DFT results

HfIrSi (space group Pnma)
functional: r²SCAN
volume per atom: 15.7 A^3/atom

Co<sub>2</sub>CsO<sub>6</sub> (space group No. 227)
functional: r²SCAN
volume per atom: 12.3 A^3/atom